LaCo2Al10 [Cmcm, no. 63]; DFT (r2SCAN); reflectance (450 nm): 59 %; reflectance (550 nm): 61 %; reflectance (633 nm): 62 %; reflectance (650 nm): 62 %
NdRuGe [P4/nmm, no. 129]; DFT (r2SCAN); reflectance (450 nm): 45 %; reflectance (550 nm): 49 %; reflectance (633 nm): 44 %; reflectance (650 nm): 43 %
SrAg4Al6 [P-6m2]; DFT (r2SCAN); reflectance (450 nm): 64 %; reflectance (550 nm): 63 %; reflectance (633 nm): 69 %; reflectance (650 nm): 69 %
Mg2Au3 [Fdd2, no. 43]; DFT (r2SCAN); reflectance (450 nm): 71 %; reflectance (550 nm): 71 %; reflectance (633 nm): 71 %; reflectance (650 nm): 72 %
Y5Rh4In [P4/mmm, no. 123]; DFT (r2SCAN); reflectance (450 nm): 41 %; reflectance (550 nm): 42 %; reflectance (633 nm): 49 %; reflectance (650 nm): 51 %
Sc2NiIr3 [R-3m, no. 166]; DFT (r2SCAN); reflectance (450 nm): 65 %; reflectance (550 nm): 66 %; reflectance (633 nm): 66 %; reflectance (650 nm): 66 %
Sc6C2OS3 [C2/m]; DFT (r2SCAN); reflectance (450 nm): 30 %; reflectance (550 nm): 29 %; reflectance (633 nm): 18 %; reflectance (650 nm): 17 %
BaAu4In3 [P4/mmm, no. 123]; DFT (r2SCAN); reflectance (450 nm): 75 %; reflectance (550 nm): 74 %; reflectance (633 nm): 75 %; reflectance (650 nm): 76 %
Mg9Si5 [R-3c, no. 167]; DFT (r2SCAN); reflectance (450 nm): 66 %; reflectance (550 nm): 62 %; reflectance (633 nm): 61 %; reflectance (650 nm): 61 %
ScMg6Zn6 [Immm]; DFT (r2SCAN); reflectance (450 nm): 76 %; reflectance (550 nm): 74 %; reflectance (633 nm): 74 %; reflectance (650 nm): 74 %
NdMgNi4H7 [F-43m, no. 216]; DFT (r2SCAN); reflectance (450 nm): 33 %; reflectance (550 nm): 32 %; reflectance (633 nm): 43 %; reflectance (650 nm): 44 %
Sc10Si3As3 [P-62m]; DFT (r2SCAN); reflectance (450 nm): 43 %; reflectance (550 nm): 43 %; reflectance (633 nm): 45 %; reflectance (650 nm): 45 %
Pd5Pt4Ge4 [I4/m]; DFT (r2SCAN); reflectance (450 nm): 50 %; reflectance (550 nm): 54 %; reflectance (633 nm): 56 %; reflectance (650 nm): 57 %
Zr2GaP [Cmcm]; DFT (r2SCAN); reflectance (450 nm): 46 %; reflectance (550 nm): 46 %; reflectance (633 nm): 45 %; reflectance (650 nm): 45 %
Sc4AuC2As [P-6m2]; DFT (r2SCAN); reflectance (450 nm): 55 %; reflectance (550 nm): 55 %; reflectance (633 nm): 49 %; reflectance (650 nm): 48 %
Mg3NiIn [C2/m]; DFT (r2SCAN); reflectance (450 nm): 69 %; reflectance (550 nm): 67 %; reflectance (633 nm): 67 %; reflectance (650 nm): 68 %
FeNi2Au [Pmmm]; DFT (r2SCAN); reflectance (450 nm): 63 %; reflectance (550 nm): 66 %; reflectance (633 nm): 67 %; reflectance (650 nm): 67 %
MgNiPdZn [F-43m, no. 216]; DFT (r2SCAN); reflectance (450 nm): 54 %; reflectance (550 nm): 60 %; reflectance (633 nm): 56 %; reflectance (650 nm): 57 %
YMgPt2Ge2 [P-3m1]; DFT (r2SCAN); reflectance (450 nm): 36 %; reflectance (550 nm): 41 %; reflectance (633 nm): 52 %; reflectance (650 nm): 55 %
Sr2Au3Sn4Bi [P-4m2, no. 115]; DFT (r2SCAN); reflectance (450 nm): 57 %; reflectance (550 nm): 57 %; reflectance (633 nm): 58 %; reflectance (650 nm): 58 %
PtInGe [P4/nmm]; DFT (r2SCAN); reflectance (450 nm): 52 %; reflectance (550 nm): 60 %; reflectance (633 nm): 69 %; reflectance (650 nm): 70 %
Sc3ZnC4 [Immm, no. 71]; DFT (r2SCAN); reflectance (450 nm): 36 %; reflectance (550 nm): 42 %; reflectance (633 nm): 40 %; reflectance (650 nm): 40 %
La3NiPt2ZnSn2 [Amm2, no. 38]; DFT (r2SCAN); reflectance (450 nm): 46 %; reflectance (550 nm): 49 %; reflectance (633 nm): 56 %; reflectance (650 nm): 56 %
Pd3AuSb8 [R-3, no. 148]; DFT (r2SCAN); reflectance (450 nm): 64 %; reflectance (550 nm): 63 %; reflectance (633 nm): 63 %; reflectance (650 nm): 62 %